Computed values

1. Ta4MnFe3 (P4/mmm): r²SCAN+SOC magnetocrystalline anisotropy K 1.60 MJ/m³, MCA energy 0.38 meV per magnetic atom, magnetic anisotropy field HK 14 T, magnetic hardness parameter 4.86, upper bound on (BH)_max 17 kJ/m³
2. 10H-zinc(II) sulfide (P6₃mc), p-type transport: r²SCAN+SOC S at carrier concentration 1e+21 cm⁻³ and T = 900 K 156 μV K⁻¹
3. trigonal SrRuOsO₆ (P312): r²SCAN rms thermal displacement of Sr atoms parallel to c at 298 K 0.079 Å, square root of the mean-square displacement (MSD) of Sr along an axis normal to c at 298 K 0.095 Å, rms thermal displacement of Ru atoms parallel to c at 298 K 0.079 Å, square root of the mean-square displacement (MSD) of Ru along an axis normal to c at 298 K 0.065 Å, rms thermal displacement of Os atoms parallel to c at 298 K 0.078 Å, square root of the mean-square displacement (MSD) of Os along an axis normal to c at 298 K 0.064 Å
4. CdTe (001)–CrGe interface: r²SCAN γ_int 0.71 J/m^2
5. Na2MnGe2Se6 (I4/mcm): r²SCAN+SOC magnetocrystalline anisotropy K -0.011 MJ/m³, MCA energy -0.020 meV per magnetic atom
6. orthorhombic scandium sesquiselenide (Fddd): HSE06+SOC intrinsic a-axis thermopower at 600 K -148 μV K⁻¹, intrinsic c-axis thermopower at 600 K -34 μV K⁻¹
7. t-ZrO₂ (101)/rhombohedral GeSb₂Te₄ (0001) interface: r²SCAN+rVV10 with HSE06 band edges (remark: this method missed its lab check) conduction band offset (ZrO₂ relative to GeSb₂Te₄) 2.13 eV
8. trigonal LaPt₂ZnGa₂ (P3̄m1): r²SCAN electric field gradient Vzz at Pt 13.4 ×10²¹ V/m², asymmetry parameter of the electric field gradient at Pt 0.00
9. orthorhombic CaB₄S₇ (Pmn2₁), B self-interstitial (Bᵢ): r²SCAN with HSE06 band edges (remark: further charges may be stable) trap level Et − Ev (3+/2+) 0.77 eV, trap depth Ec − Et (3+/2+) 3.00 eV, trap level Et − Ev (2+/+) 1.82 eV, trap depth Ec − Et (2+/+) 1.95 eV, trap level Et − Ev (+/-) 2.13 eV, trap depth Ec − Et (+/-) 1.64 eV
10. tetragonal CrIr₂Zn₂ (I4/mmm): r²SCAN magnitude of the Ir quadrupole coupling constant 31.5 MHz, highest nuclear quadrupole resonance frequency of iridium 15.8 MHz
11. tetragonal PrAsSe (P4/nmm): r²SCAN E above hull 43 meV/atom
12. Ir2WAl (P4/mmm), 193Ir Mössbauer spectrum: r²SCAN Ir quadrupole splitting 1.64 mm/s, electric field gradient Vzz at Ir 10.6 ×10²¹ V/m², asymmetry parameter of the electric field gradient at Ir 0.00